Simulation summary

| crystal | functional | remark | thermodynamic threshold (T = 0 K) [eV] |
|---|---|---|---|
| gas-phase ion-pair formation e⁻ + PtMe3(OH) → PtMe2(OH)⁻ + CH3⁺ + e⁻ | ωB97M-V//ωB97X-D3(BJ) | not checked against measurements | 9.56 |
| dissociative electron capture by WF$_5$(SH) in the gas phase giving WF$_5$ + SH⁻ | ωB97M-V//ωB97X-D3(BJ) | not checked against measurements | -0.10 |